Calculated properties

With DFT (r2SCAN), we obtain for TmAsS (space group Pnma) a Tm-projected ⟨ωph⟩ of 106 cm⁻¹, an As-projected ⟨ωph⟩ of 155 cm⁻¹ and a S-projected ⟨ωph⟩ of 256 cm⁻¹. With HSE06 + spin-orbit coupling, we obtain for holes in orthorhombic lithium metagermanate (space group Cmc2₁, no. 36) a 900 K Seebeck coefficient when doped to 1e+18 carriers per cubic centimeter of 889 uV/K, a 900 K Seebeck coefficient when doped to 1e+19 carriers per cubic centimeter of 690 uV/K, a 900 K Seebeck coefficient when doped to 1e+20 carriers per cubic centimeter of 492 uV/K and a 900 K Seebeck coefficient when doped to 1e+21 carriers per cubic centimeter of 294 uV/K.